First-principles data

Calculations on the reactant complex of the gas-phase reaction Hf(N(CH3)2)4 + C6H5OH → Hf(OC6H5)(N(CH3)2)3 + HN(CH3)2 (singlet; second reactant: a molecular model of a phenolic hydroxyl; surface modeled: an oxidised carbon mask, or a resist) with PBE0-D3(BJ)//ωB97X-D3(BJ) (remark: not checked against measurements) yield an enthalpy at 298 K relative to the separated reactants of -44.4 kJ/mol.

Calculations on TiI₄ on Al-terminated Al₃Ti(110) with 3.6 preadsorbed CH₃CH(CH₂)CH₃ per nm² (surface cell area 1.4 nm²) with r²SCAN+rVV10//rev-vdW-DF2 (remark: the same calculation in rev-vdW-DF2 missed its lab check on clean surfaces; it may split as it lands; may include the slab's own magnetism; it binds differently on the clean surface) yield a change in adsorption energy from the clean surface (positive if weaker) of 1.86 eV.

Calculations on the nitrogen vacancy with an added chlorine atom near the interface of SiO<sub>2</sub> deposited on GaN(1-100) (0.5 Å from interface 1 on the GaN side) with HISS (remark: one site in one model; the defect moves or rebonds away from this site; includes a wider rearrangement of the stack; not checked against measurements) yield a binding energy (positive if bound) relative to a free Cl atom (Fermi level at the VBM of GaN) of 0.98 eV and a binding energy (positive if bound) relative to a free Cl atom (Fermi level at mid-gap of GaN) of 3.01 eV.

Calculations on the band of the bend of OH bonded to Al and Zn (the lower in wavenumber of 2 such; one mode per cell) at the reacting site after the step O-AlCl2* + H2O → O-AlCl(OH)* + HCl (earlier: AlCl3 monomer binds at O-H and loses Cl as HCl) on amorphous InGaZnO4 with 6.9 OH per nm² (1.2 nm² cell) with r²SCAN+rVV10 (remark: such values missed their lab check in r2SCAN+rVV10; one small patch, and a learned potential made the glass; noisy force constants; the product may have lower forms) yield a harmonic wavenumber of 488 cm-1.

Calculations on the reaction SiH2CH3* + H* → SiH2* + CH4(g) (elimination from an adsorbed fragment; the group's CH3 leaves with the other site's H) at two neighbouring rebonded atoms at a step's foot (Si-SiH2CH3 and Si-H) on otherwise H-covered Si(001)-2×1 with rebonded SB steps (4.73 nm² cell) with RPBE//r²SCAN+rVV10 (remark: not checked against measurements) yield an activation barrier (from the start of the path) of 2.90 eV.

With r2SCAN, we obtain for an In atom (bonded to 6 O at 2.09 to 2.58 Å) in amorphous 10:1:1 indium-gallium-zinc oxide (quenched sample no. 6, free of defects) (remark: such values missed their lab check, which had only other elements; a learned potential made the glass) a quadrupole coupling C_Q of ¹¹⁵In of 286 MHz and a field-gradient asymmetry η of 0.39.

Calculations on C on O's site next to C on O's site in β-Ga2O3 (C2/m) (charge +1, at a 3-fold site of O, Ci symmetry, atom: one of the defect's two C, with 1 C and 2 Ga as neighbours) with r2SCAN yield an on-site force constant (stiffest axis, with all other atoms held) of 61.9 eV/Å², an on-site force constant (middle axis, with all other atoms held) of 15.7 eV/Å² and an on-site force constant (softest axis, with all other atoms held) of 7.20 eV/Å².

With PBEsol ΔSCF on HSE06 geometries, we obtain for a Ga atom (bonded to 4 N at 1.85 to 1.99 Å; 2.5 Å from the defect's centre; 1.6 Å into the GaN from the interface at the N face (000-1) of GaN) at a Si dangling bond (backed by three N) (charge +1; 0.6 Å into the amorphous Si3N4 from the interface at the N face (000-1) of GaN) in a stack of Si<sub>3</sub>N<sub>4</sub>/GaN structure with polar interfaces (remark: atoms' shifts narrowly missed their lab check; one small model of the interface) a core-level Ga 2p binding-energy shift (relative to the same atom without the defect) of 0.84 eV, an initial-state part of the Ga 2p shift (relative to the same atom without the defect) of 0.95 eV and a final-state (screening) part of the Ga 2p shift (relative to the same atom without the defect) of -0.11 eV.

With HISS, we obtain for vanadium (V, which isn't a vacancy) on Zn's site in wurtzite ZnO (P63mc) (net spin 1 μB at charge +2 and 2 μB at charge +1) (remark: such barriers missed their lab check, and real ones can be far lower) a classical capture barrier from the configuration-coordinate curves (electron capture at charge +2) of 0.08 eV, a Marcus capture barrier (electron capture at charge +2) of 0.09 eV, a classical capture barrier from the configuration-coordinate curves (hole capture at charge +1) of 0.01 eV and a Marcus capture barrier (hole capture at charge +1) of 0.01 eV.

Calculations on CF<sub>3</sub>C(O)<sub>2</sub>CHC(CF<sub>3</sub>)O decomposition (CF<sub>3</sub>C(O)<sub>2</sub>CHC(CF<sub>3</sub>)O* → hfac* + O*) on Rh(100) (hfac: hexafluoroacetylacetonate) with RPBE//rev-vdW-DF2 (remark: the barrier may be too low, as DFT didn't follow the whole path) yield an activation barrier from the adsorbed reactant of 0.38 eV.

With DD-RSH-CAM, we obtain for a silver atom occupying an aluminum lattice site in InAlP<sub>2</sub> (P-4m2, no. 115) (remark: less sure for a partly filled d or f shell) a transition level above valence band (0/-1) of 0.57 eV, a transition level below conduction band (0/-1) of 1.80 eV, a transition level above valence band (-1/-2) of 1.03 eV and a transition level below conduction band (-1/-2) of 1.34 eV.

Calculations on an O atom (bonded to 2 Ga and 1 Zn; 3.39 Å from the defect) at an O vacancy (charge +2; the missing O was bonded to 2 Ga and 1 Zn; nearest metals Ga at 2.5 Å, Zn at 2.7 Å, Ga at 2.7 Å, Ga at 2.9 Å and Ga at 3.1 Å) in amorphous 1:2:1 indium-gallium-zinc oxide with LAK on r²SCAN geometries (remark: such values missed their lab check; a learned potential made the glass) yield a quadrupole coupling C_Q of ¹⁷O of 5.15 MHz.

With r²SCAN+rVV10, we obtain for the Pt(111)/w-AlN(0001)/Pt(111) capacitor in short circuit (8 cation planes thick, fcc Pt strained to fit the film, abrupt single-domain model, with 1 N added for each outermost cation at its top interface, polarized toward the top interface) (remark: not checked against measurements; an electrode reconstructed; an electrode reconstructed in the reference capacitor) a shift of the top interface's electron barrier from the stoichiometric interface's of -1.17 eV.

With DD-PBE0 on HSE06 geometries, we obtain for a pair made of a fluorine atom occupying an oxygen lattice site and a carbon atom occupying an oxygen lattice site in HZO (HfZrO<sub>4</sub>) (Pc, no. 7) (polar orthorhombic phase, Hf and Zr in alternate (001) planes, charge -2, spin 1/2, on the O site with 1 Hf and 2 Zr at a mean 2.11 Å and the O site with 2 Hf and 2 Zr at a mean 2.19 Å, about C1 symmetry, nucleus: Zr with 6 O at 2.11 to 2.43 Å and 1 F at 2.14 Å, with the most spin) (remark: hardly checked against measurements for such a metal; much of the isotropic part may be the PAW potential's error; the isotropic part is numerically unsure by about 3 MHz; the orbital term is left out, and may be large; the isotropic part lacks core polarization) an isotropic ⁹¹Zr hyperfine coupling a of 81.2 MHz.

With HSE06, we obtain for Ga vacancy (V_Ga) near the heterojunction of pseudomorphic Al<sub>0.5</sub>Ga<sub>0.5</sub>N with GaN(0001) (in GaN, 1.6 Å from interface 2 (GaN (000-1), N face, against Al<sub>0.5</sub>Ga<sub>0.5</sub>N), 4 N neighbours) (remark: one site in one model; the defect moves or rebonds away from this site; this method missed its lab check) an isotropic N-14 hyperfine coupling of the atom with the most spin (charge state +2) of 55.4 MHz.

With optB88-vdW//rev-vdW-DF2, we obtain for MoF6 adsorbed on Si-terminated Mo3Si(110) precovered with 5.9 CH3 per nm² (1.35 nm² cell) (remark: the same calculation in rev-vdW-DF2 missed its lab check on clean surfaces; the layer rearranges into a higher form than its reference, and a lower one may exist) an adsorption energy (negative if bound) of -1.86 eV and a change in adsorption energy from the clean surface (positive if weaker) of 0.36 eV.

Calculations on interstitial chromium in zinc-blende ZnS (F-43m, no. 216) with DD-RSH-CAM (remark: a lower state may be missing; a further charge may be stable; this method missed its lab check) yield a highest stable charge of 2 e and a lowest stable charge of 0.00 e.

With r2SCAN, we obtain for an O atom (bonded to 3 In and 1 Zn; 3.81 Å from the defect) at interstitial H (charge +1; as a hydroxyl; nearest metals Zn at 2.4 Å, In at 2.6 Å, In at 2.8 Å, In at 2.9 Å and In at 3.0 Å) in a-InZnO (In:Zn = 2:1) (remark: such values missed their lab check; a learned potential made the glass; the structure isn't a minimum in HSE06; the sign means little, as η is near 1) a quadrupole coupling C_Q of ¹⁷O of -1.92 MHz and a field-gradient asymmetry η of 1.

Calculations on the band of the torsion of OH bonded to Hf (the lower in wavenumber of 2 such; one mode per cell) at the reacting site after the step O-Hf(C5H5)(NMe2)(OH)* + H2O → O-Hf(C5H5)(OH)2* + HNMe2 (earlier: HfCp(NMe2)3 binds at O-H and loses NMe2 as HNMe2, then H2O replaces the grafted group's NMe2 with OH, releasing HNMe2) on SiO<sub>2</sub>(101) (α-cristobalite, 4.9 single silanols/nm²) (cell covering 1.6 square nanometres) with PBEsol (remark: not checked against measurements; the product may have lower forms; less sure, as it couples to atoms that were held; rough, from few k-points) yield an infrared intensity (per cell, summed over both in-plane directions) of 24 km/mol.

With harmonic transition-state theory on rev-vdW-DF2, we obtain for the reaction Al(EtCp)(CH3)2* → Al(EtCp)(CH3)* + CH3* on Al-terminated NiAl(100) (remark: this method missed its lab check on barriers; an adsorbate's ring lies on the surface, and has nearly left its metal) a log10 of the forward rate constant in s⁻¹ (200 °C) of 8.3, a log10 of the forward rate constant in s⁻¹ (300 °C) of 9.1, a log10 of the forward rate constant in s⁻¹ (400 °C) of 9.7 and a log10 of the backward rate constant in s⁻¹ (300 °C, per site at unit coverages) of 5.9.

Calculations on Mg on Hf's site next to Y on Hf's site in monoclinic HfO2 (P21/c) (charge -1, atom: Y with 7 O at 2.17 to 2.85 Å, part of the defect) with r²SCAN ΔSCF (remark: such values missed their lab check, which had only other elements) yield a core-level Y 3d binding-energy shift (relative to Y on Hf's site at charge -1) of 0.33 eV, an initial-state part of the Y 3d shift (relative to Y on Hf's site at charge -1) of 0.36 eV and a final-state (screening) part of the Y 3d shift (relative to Y on Hf's site at charge -1) of -0.03 eV.

With LAK on r²SCAN geometries, we obtain for Ge-doped cubic BN (F-43m) with 3.12% of the B sites substituted (2.7×10²¹ cm⁻³) (periodic dopants in charge state q = 0, undoped lattice parameters from r2SCAN, w/o SOC) (remark: not checked against measurements) a shift of the valence band edge on doping (aligned at the host's cores) of -0.071 eV, a spectral weight kept by the valence band edge of 98 %, a share of the valence band edge on Ge of 0.9 %, a shift of the conduction band edge on doping (aligned at the host's cores) of -0.266 eV, a spectral weight kept by the conduction band edge of 98 % and a share of the conduction band edge on Ge of 9.7 %.

Calculations on the breaking of the W-O bond in a cluster model of WO<sub>3</sub>, WO<sub>2</sub>(OH)-OWO<sub>2</sub>OH, on reaction with NH<sub>3</sub> in the aqueous phase (3 additional explicit waters, etchant concentration 1 mol/L, via initial coordination of the entering group to the metal) with PBE0-D3(BJ)/SMD//B3LYP-D4 (remark: this method missed its lab check; includes the metal's uptake of water; the metal may hold too few waters; forms with a further bridge, which can be much lower, were left out) yield a Gibbs energy of the first transition state relative to the separated reactants (W-N forms, 25 °C) of -4.6 kJ/mol, a Gibbs energy of the intermediate relative to the separated reactants (with the bond whole and a new group other than water on the metal, 25 °C) of -42.3 kJ/mol, a Gibbs energy of the second transition state relative to the separated reactants (W-O breaks, 25 °C) of -7.5 kJ/mol and a Gibbs energy of the product complex relative to the separated reactants (25 °C) of -22.5 kJ/mol.

Calculations on the ligand transfer F* + SiHCl(CH3)2 → H* + SiFCl(CH3)2, which hands H to a top In atom (originally bonded to 6 F) on (01-12) surface of InF<sub>3</sub> (simulation cell with a 1.17 nm² cross-section parallel to the surface) with rev-vdW-DF2//r²SCAN+rVV10 (remark: not checked against measurements; other bonds change too) yield a reaction energy (from the separated reactants to the separated products) of -0.32 eV, a reaction energy (from the separated reactants to the adsorbed products, before desorption) of -1.06 eV and a desorption energy of the gaseous product of 0.74 eV.

Calculations on gaseous BMe2(NiPr2)⁺ (doublet, cation of: (diisopropylamino)dimethylborane) with ωB97X-D3(BJ) yield a B-C distance (center to ligand) of 1.560 Å, a B-N distance of 1.506 Å, a C-B-C angle of 124 degrees and a C-B-N angle of 118 degrees.

With r²SCAN on HSE06 geometries, we obtain for a pair made of interstitial hydrogen and a hafnium atom occupying an aluminum lattice site in sapphire (alumina) (charge +1, spin 1/2, about C1 symmetry, nucleus: O with 1 H at 1.78 Å and 4 Al at 1.89 to 2.01 Å, 1.78 Å from the atom with the most spin) (remark: this charge is never the stable one; in a test radical the isotropic part was over 25% off the all-electron value) an isotropic ¹⁷O hyperfine coupling a of -60.9 MHz and an axial ¹⁷O hyperfine coupling b (A∥ = a + 2b) of -19.9 MHz.

Calculations on As substituting for Si near the interface of SiO<sub>2</sub> on Si<sub>3</sub>N<sub>4</sub> (layer: amorphous SiO<sub>2</sub>, distance from interface 2: 1.1 Å, bonded atoms: 1 N + 3 O) with HISS (remark: one site in one model; the same calculation in HSE06 missed its lab check) yield an effective correlation energy U (charge 0) of 0.15 eV.

Calculations on a single adatom of Zn at a step of type A (square microfacet) on Pd(111) with transition-state theory on RPBE with PBEsol's prefactor (remark: the same calculation in r2SCAN+rVV10 missed its lab check on barriers; the slab's magnetism may be an artefact; only a scale, as the barrier is under 3 kT) yield a rate per path of hopping on the terrace (250 °C) of 2e+11 s⁻¹ and a rate per path of hopping on the terrace (400 °C) of 3.4e+11 s⁻¹.

With LAK on r²SCAN geometries, we obtain for an O atom (neighbours In at 2.05 Å (which has 4 O), In at 2.12 Å (6 O), In at 2.15 Å (6 O); 2.65 Å from the defect) at interstitial H (charge -1; as H on metal; nearest metals In at 2.0 Å, In at 2.1 Å, In at 2.1 Å, In at 2.4 Å and In at 4.0 Å) in a-InGaO (In:Ga = 3:1) (remark: such values missed their lab check; a learned potential made the glass; usually not the lowest form at this charge) a quadrupole coupling C_Q of ¹⁷O of -1.31 MHz and a field-gradient asymmetry η of 0.60.

With PBEsol, we obtain for interstitial sulfur in bixbyite scandium oxide (at the energy minimum of the migration path) (remark: a rival form or path lies close; not checked against measurements) a lowest principal value of the elastic dipole (positive if it expands the crystal) (charge +2, Fermi level at the valence band top) of 14.4 eV, a middle principal value of the elastic dipole (positive if it expands the crystal) (charge +2, Fermi level at the valence band top) of 16.6 eV and a highest principal value of the elastic dipole (positive if it expands the crystal) (charge +2, Fermi level at the valence band top) of 20.9 eV.

With PBEsol on r²SCAN geometries, we obtain for a substitutional platinum atom in hafnium (Hf) (P6<sub>3</sub>/mmc, no. 194) (remark: not checked against measurements) a solution energy (against bulk Pt) of -1.18 eV.

Calculations on the band of the symmetric N-H stretch of NH2 bonded to Si (one mode per cell) at the reacting site after the step N-H* + Hf(NMe2)4 → N-Hf(NMe2)3* + HNMe2 on β-Si3N4(10-10) with 4.5 NH2 and 4.5 NH per nm² (1.3 nm² cell) with r²SCAN+rVV10 (remark: such values missed their lab check in r2SCAN+rVV10; the product may have lower forms) yield a harmonic wavenumber of 3514 cm-1, an anharmonic wavenumber (Morse estimate) of 3356 cm-1 and a harmonic wavenumber with D in place of H of 2540 cm-1.